Calculated properties

## gas-phase dissociative electron attachment e⁻ + WPhF5 → WF5⁻ + Ph
ωB97M-V//ωB97X-D3(BJ) results
remark: not checked against measurements
thermochemical reaction threshold ΔE(0 K): 0.03 eV

## gas-phase dissociative ionization e⁻ + In(acac)3 → In(acac)2 + acac⁺ (rearranged) + 2 e⁻, acac: acetylacetonato
r2SCAN-D4//ωB97X-D3(BJ) results
remark: not checked against measurements
thermochemical reaction threshold ΔE(0 K): 12.19 eV

## the gas-phase dissociative ionization e⁻ + P(OH)3 → P(OH)2⁺ + OH + 2 e⁻
ωB97M-V//ωB97X-D3(BJ) results
remark: not checked against measurements
thermochemical reaction threshold ΔE(0 K): 11.53 eV

## gas-phase dissociative ionization e⁻ + YH(vinyl)2 → YH(vinyl)⁺ + C2H3 + 2 e⁻
ωB97M-V//ωB97X-D3(BJ) results
remark: not checked against measurements
thermochemical reaction threshold ΔE(0 K): 9.26 eV

## the gas-phase dissociative electron attachment e⁻ + MoCp2(NH2)2 → MoCp(NH2)2⁻ + Cp
r2SCAN-D4//ωB97X-D3(BJ) results
remark: not checked against measurements; a ground state's spin is unsure
thermochemical reaction threshold ΔE(0 K): 1.89 eV

## gas-phase dissociative electron attachment e⁻ + AsH2(OSiMe3) → AsH2⁻ + OSiMe3
B2GP-PLYP-D3(BJ)//ωB97X-D3(BJ) results
remark: not checked against measurements
thermochemical reaction threshold ΔE(0 K): 2.37 eV

## dissociative electron attachment to gas-phase MoCl₃Br yielding Br⁻ and MoCl₃
PBE0-D3(BJ)//ωB97X-D3(BJ) results
remark: not checked against measurements
thermochemical reaction threshold ΔE(0 K): -0.42 eV

## gas-phase dissociative ionization e⁻ + Si(OH)2(OEt) → Si(OH)2 + OEt⁺ (rearranged) + 2 e⁻
PBE0-D3(BJ)//ωB97X-D3(BJ) results
remark: not checked against measurements
thermochemical reaction threshold ΔE(0 K): 9.19 eV

## ion-pair production in the gas phase (e + CrO₂(OH) → CrO₂⁺ + OH⁻ + e)
CCSD(T)//ωB97X-D3(BJ) results
remark: not checked against measurements; some of this molecule's thresholds have a large triples correction; spin-contaminated
thermochemical reaction threshold ΔE(0 K): 11.82 eV

## gas-phase dissociative ionization e⁻ + MoCl(NCMe)2 → MoCl(NCMe)⁺ + MeCN + 2 e⁻, NCMe: acetonitrile
B2GP-PLYP-D3(BJ)//ωB97X-D3(BJ) results
remark: not checked against measurements
thermochemical reaction threshold ΔE(0 K): 7.10 eV

## gas-phase ion-pair formation e⁻ + InMe3(PH3) → InMe3⁻ + PH3⁺ + e⁻
r2SCAN-D4//ωB97X-D3(BJ) results
remark: not checked against measurements
thermochemical reaction threshold ΔE(0 K): 9.65 eV

## dissociative electron attachment to gas-phase NbO(OH)₃ yielding O⁻ and Nb(OH)₃
B2GP-PLYP-D3(BJ)//ωB97X-D3(BJ) results
remark: not checked against measurements; a ground state's spin is unsure
thermochemical reaction threshold ΔE(0 K): 6.64 eV

## the gas-phase dissociative ionization e⁻ + OsI2 → OsI + I⁺ + 2 e⁻
B2GP-PLYP-D3(BJ)//ωB97X-D3(BJ) results
remark: not checked against measurements; includes a large, rough spin-orbit shift
thermochemical reaction threshold ΔE(0 K): 13.34 eV

## dissociative electron ionisation of an isolated InH₂F molecule into InHF⁺, atomic hydrogen and 2 outgoing electrons
B2GP-PLYP-D3(BJ)//ωB97X-D3(BJ) results
remark: not checked against measurements
thermochemical reaction threshold ΔE(0 K): 10.53 eV

## gas-phase dissociative electron attachment e⁻ + In(vinyl)2 → In(vinyl)⁻ + C2H3
r2SCAN-D4//ωB97X-D3(BJ) results
remark: not checked against measurements
thermochemical reaction threshold ΔE(0 K): 0.95 eV

## gas-phase dissociative ionization e⁻ + InBr3(NHMe2) → InBr2(NHMe2)⁺ + Br + 2 e⁻
r2SCAN-D4//ωB97X-D3(BJ) results
remark: not checked against measurements
thermochemical reaction threshold ΔE(0 K): 10.16 eV

## dissociative ionization of gaseous SnCl₃(OSiH₃) by electron impact to give SnCl₃, rearranged SiH₃O⁺ and 2 outgoing electrons
r2SCAN-D4//ωB97X-D3(BJ) results
remark: not checked against measurements
thermochemical reaction threshold ΔE(0 K): 9.93 eV

## gas-phase ion-pair formation e⁻ + Ti(SiH3)(OMe)3 → Ti(OMe)3⁺ + SiH3⁻ + e⁻
r2SCAN-D4//ωB97X-D3(BJ) results
remark: not checked against measurements
thermochemical reaction threshold ΔE(0 K): 7.23 eV

## the gas-phase dissociative electron attachment e⁻ + MnH(CO) → Mn(CO)⁻ + H
r2SCAN-D4//ωB97X-D3(BJ) results
remark: not checked against measurements
thermochemical reaction threshold ΔE(0 K): 2.18 eV

## La(OH)⁻ formation through loss of neutral OH in DEA to gaseous La(OH)₂
CCSD(T)//ωB97X-D3(BJ) results
remark: not checked against measurements
thermochemical reaction threshold ΔE(0 K): 4.62 eV

## gas-phase dissociative ionization e⁻ + SnMe(OH)3 → SnMe(OH)2⁺ + OH + 2 e⁻
r2SCAN-D4//ωB97X-D3(BJ) results
remark: not checked against measurements
thermochemical reaction threshold ΔE(0 K): 11.03 eV

## gas-phase ion-pair formation e⁻ + SnMe3Ph → SnMe3⁺ + Ph⁻ + e⁻
r2SCAN-D4//ωB97X-D3(BJ) results
remark: not checked against measurements
thermochemical reaction threshold ΔE(0 K): 8.64 eV

## the gas-phase dissociative ionization e⁻ + InMe2 → InMe⁺ + CH3 + 2 e⁻
ωB97M-V//ωB97X-D3(BJ) results
remark: not checked against measurements
thermochemical reaction threshold ΔE(0 K): 8.52 eV

## the gas-phase dissociative electron attachment e⁻ + B(NH2) → B⁻ + NH2
PBE0-D3(BJ)//ωB97X-D3(BJ) results
remark: not checked against measurements
thermochemical reaction threshold ΔE(0 K): 5.08 eV